formula, symmetry, case, functional, remark, result
gas-phase dissociative electron attachment e⁻ + Mg(EtCp)(NH2) → Mg(EtCp)⁻ + NH2, -, -, r²SCAN-D4//ωB97X-D3(BJ), not checked against measurements, thermochemical threshold energy at 0 K 2.48 eV
gaseous InCl3(NCMe), -, name: (acetonitrile)trichloroindium, binary-encounter-Bethe (BEB) theory on G0W0 levels//ωB97X-D3(BJ), this method missed its lab check, peak total electron-impact ionization cross section 20.6 Å²
short-circuited Ni(001)/Hf0.5Zr0.5O2(100)/Ni(001) capacitor with a tetragonal (P42/nmc) film, -, "8 cation planes thick, ordered alloy, clamped to the polar phase's lattice, pseudocubic indices, fourfold axis in the plane along the polar phase's long axis, fcc Ni strained to fit the film, abrupt single-domain model", PBEsol on r²SCAN+rVV10 geometries, not checked against measurements, out-of-plane electric field in the film (magnitude) 0.0 MV/cm
alpha-Al2O3, R-3c, "Pb on Al's site, charge 0, spin 1/2, about C3 symmetry, nucleus: Al with 6 O at 1.82 to 1.99 Å, 2.95 Å from the atom with the most spin, mean of 3 alike", hybrid DFT (HSE06), -, quadrupole coupling eQVzz/h of ²⁷Al -3.04 MHz; field-gradient asymmetry η 0.67; net spin on the atom (in its Voronoi cell) -0.002 electrons; net s spin on the atom (in its PAW sphere) -0.001 electrons; net p spin on the atom (in its PAW sphere) -0.001 electrons
HfO2 on SiO2 on Si(110), -, "Si dangling bond (backed by three Si, a centre of the Pb family) near the interface, 0.8 Å into the Si from interface 4, the lower (110) face of Si against SiO2, total charge 0, reaction: Si• + H2 → Si-H + H", r²SCAN+rVV10, one path at one site in one model; the same calculation in HSE06 missed its lab check, reaction energy from separated reactants to separated products 1.25 eV
gas-phase SiH3⁺ formation via e⁻ + Mn(SiH3)(CO)5 → Mn(CO)5 + SiH3⁺ + 2e⁻, -, -, B2GP-PLYP-D3(BJ)//ωB97X-D3(BJ), not checked against measurements, thermochemical threshold energy at 0 K 10.66 eV
"Pd(111) slab, initially bare, with O surface coverage of 11.4 atoms per square nanometre", -, 0.79 nm² cell, r²SCAN+rVV10, "a rebuilt layer, which a real surface needn't reach; its electronic state is in doubt; r2SCAN+rVV10's magnetism here may be an artefact", mean Bader charge before the modification (surface Pd bonded to 1 O of the added atoms) 0.00 e; mean Bader charge after the modification (surface Pd bonded to 1 O of the added atoms) 0.23 e; mean length of the intact back bonds to Pd before the modification (surface Pd bonded to 1 O of the added atoms) 2.751 Å; mean length of the intact back bonds to Pd after the modification (surface Pd bonded to 1 O of the added atoms) 2.748 Å
polar Pca2₁ ZrO2 with cation-site fractions of 3.12% Ca and 6.25% Nb, -, "stress-free, one quasi-random Zr29Nb2CaO64 cell, uniform polarization reversal with oxygen crossing the cation planes, through Pbcm", r²SCAN+rVV10, not checked against measurements, "switching barrier 125.2 meV per formula unit; energy of the reversed state relative to the start, with the dopants left in place -0.4 meV per formula unit; spontaneous polarization (half the charge switched along c) 66.3 μC/cm²"
polar Pca2₁ HfO2 containing Sc on 6.25% of cation sites together with compensating O-site vacancies on 1.56% of O sites, -, "(001) film at +2% biaxial strain, one quasi-random Hf30Sc2O63 cell, uniform polarization reversal with the polar and spacer layers swapping roles", r²SCAN+rVV10, not checked against measurements, "energy of the reversed state relative to the start, with the dopants left in place 6.0 meV per formula unit; spontaneous polarization (half the charge switched along c) 43.1 μC/cm²"
"GaAs(100)-(2 × 2) As-dimer surface, each dimer holding one H", -, "etch step *AsH + HI(g) → I (on 2 Ga) + *AsH-H (HI splitting its H-I bond), 1.28 nm² cell", r²SCAN+rVV10, not checked against measurements, adsorption energy before reaction (negative if bound) -0.39 eV; reaction energy (from the separated reactants to the product) -0.94 eV
(101) surface of α-cristobalite SiO2 with 4.9 Q³ silanols per nm², -, "reaction O-H* + SiMe2Cl2 → O-SiMe2Cl* + HCl (first ligand exchange), 1.63 nm² cell", r²SCAN+rVV10, -, H-Cl distance at the transition state (a bond that the reaction forms) 2.42 Å; Si-O distance at the transition state (a bond that the reaction forms) 2.05 Å; O-H distance at the transition state (a bond that the reaction breaks) 0.98 Å; Si-Cl distance at the transition state (a bond that the reaction breaks) 2.25 Å
otherwise bare Ge(001)-(2×1), -, "reaction PH* → P* + H* (decomposition of an adsorbed fragment; the group's H moves to a surface Ge atom that is bonded to its site) bridging neighbouring atoms of two dimers in one row (Ge and Ge), 2.56 nm² cell", r²SCAN+rVV10, other bonds change too; the surface rearranged as it relaxed, zero-point correction to the activation barrier (from the start of the path) -0.08 eV; zero-point correction to the reaction energy 0.00 eV
polar Pca2₁ HfO2 with cation-site fractions of 9.38% Al and 9.38% V, -, "stress-free, one quasi-random Hf26Al3V3O64 cell", DFT (LDA), not checked against measurements, mean optical permittivity 5.53
monoclinic hafnium oxide, "P2_1/c, monoclinic", "Be incorporated on the Hf sublattice, charge -1, spin 1/2, about C1 symmetry, nucleus: O with 3 Hf at 2.05 to 2.10 Å, 2.83 Å from the atom with the most spin", r²SCAN on HSE06 geometries, this charge is never the stable one; in a test radical the isotropic part was over 25% off the all-electron value, isotropic ¹⁷O hyperfine coupling a -4.91 MHz; axial ¹⁷O hyperfine coupling b (A∥ = a + 2b) -3.28 MHz
bilayer of GaSe-type GaInSe2 (Se-In-Ga-Se from the bottom) on SnSe2 in AbC AccA stacking, -, "sites lettered from the bottom, anions in capitals, strained to a common lattice", rev-vdW-DF2, not checked against measurements, electrostatic potential step (vacuum above minus below) 323.3 mV; interlayer shear mode of rigid layers 14.5 cm-1; interlayer breathing mode of rigid layers 25.7 cm-1
MgO, Fm-3m, "Sc on Mg's site next to interstitial H, charge +1, spin 1/2, about C3v symmetry", DD-PBE0 on HSE06 geometries, this charge is never the stable one, net spin on all the H atoms 0.47 electrons; net spin on all the Mg atoms 0.01 electrons; net spin on all the O atoms 0.47 electrons; net spin on all the Sc atoms 0.04 electrons
AlAs/GaAs(001) with the AlAs coherently strained to the substrate, -, Ga atom (bonded to 4 As at 2.46 Å; 7.8 Å into the GaAs from the interface) in a stack, r²SCAN ΔSCF on HSE06 geometries, atoms' shifts narrowly missed their lab check; one small model of the interface, core-level Ga 2p binding-energy shift (relative to the mean line inside the GaAs) 0.00 eV
Pd-for-W substitution in amorphous W64B20N16, -, mean over sites, DFT (r2SCAN), not checked against measurements; a learned potential made the glass, substitution energy (against bulk Pd and bulk W) 0.50 eV
oxygen interstitial (O_i) in amorphous In-Zn oxide with In:Zn = 1:3, -, "at a site where it rests at charge 0 as a peroxide ion, with O bonded to Zn at 1.94 Å, Zn at 2.08 Å, Zn at 2.15 Å, and O bonded to Zn at 1.99 Å, Zn at 2.14 Å, Zn at 2.29 Å, Fermi level at the conduction band minimum, against ½O2", hybrid DFT (HSE06), "a learned potential made the glass; not checked against measurements, and a related check on crystals missed; one site in one model; includes a lasting rearrangement of the glass", formation energy (charge -2) -0.29 eV
pristine W(110), -, "surface W atom (bonded to H and 10 W, and to C of the adsorbate; level with the adsorbate-free surface's top heavy atom; one of 3 alike) beside the adsorbed product of the step C5H5* → C5H4* + H* (earlier: Cp is adsorbed alone), coverage 0.88 per nm²", PBEsol ΔSCF on r²SCAN+rVV10 geometries, "its lab check passed, but had no case like this; the product may have lower forms", "core-level W 4f7/2 binding energy (from the Fermi level, calibrated to one measured line) 31.18 eV; core-level W 4f7/2 binding-energy shift (relative to the substrate's own line) -0.21 eV"
amorphous In-Ga-O with In:Ga = 1:1, -, "Ga atom (bonded to 4 O; 2.28 Å from the defect) at interstitial H (charge -1; as a hydroxyl; nearest metals Ga at 2.3 Å, Ga at 2.5 Å, In at 2.5 Å, In at 3.2 Å and In at 3.2 Å)", LAK on r²SCAN geometries, "such values missed their lab check; a learned potential made the glass; metals trap two of the electrons, and in HSE06 such forms are almost never as stable as charge +1; includes a lasting rearrangement of the glass", quadrupole coupling C_Q of ⁷¹Ga 14.6 MHz
unmodified (-111) face of monoclinic-phase ZrO2, -, "ligand transfer O* + BBr3 → O-BBr2* + Br*, which hands Br to a top Zr atom (originally bonded to 6 O), 1.33 nm² cell", RPBE//r²SCAN+rVV10, not checked against measurements; the ligand ends on another atom, reaction energy (from the separated reactants to the product) -1.73 eV
rutile titanium dioxide, -, "Rh incorporated on the Ti sublattice, net spin 3 μB at charge +2 and 2 μB at charge +1", DFT (r2SCAN), depends on the cell's size; such values missed their lab check, "effective phonon energy (charge +2, along the +2/+1 configuration coordinate) 31 meV; relaxation energy (charge +1, from the geometry of charge +2) 0.68 eV; Huang Rhys factor (charge +1, from the geometry of charge +2) 17; effective phonon energy (charge +1, along the +2/+1 configuration coordinate) 30 meV; emission width at 0 K (electron capture at charge +2) 0.46 eV"
CH3CH2OH* → CH3CHOH* + H* on Rh(111) precovered with 9.9 F/nm², -, 1.01 nm² cell, optB88-vdW//rev-vdW-DF2, the same calculation in rev-vdW-DF2 missed its lab check on clean surfaces' barriers, activation barrier from the adsorbed reactant 1.02 eV